Formula & Method & Remark & 0 K thermochemical limit for the reaction [eV] \\
\hline
gas-phase dissociative electron attachment e⁻ + ScH(iPr)2 → Sc(iPr)2⁻ (rearranged) + H & PBE0-D3(BJ)//ωB97X-D3(BJ) & not checked against measurements & 2.52 \\